{"formula": "tetragonal Cr4Ga", "sg": "I4/m, no. 87", "xc": "r2SCAN meta-GGA", "volumetric mass density [g/cm3]": 7.820, "average nearest-neighbor distance [angstrom]": 2.448, "a-axis lattice constant [angstrom]": 6.390, "unit-cell parameter c [angstrom]": 2.888, "average of the 14 shortest interatomic distances from the Ga site [angstrom]": 2.666}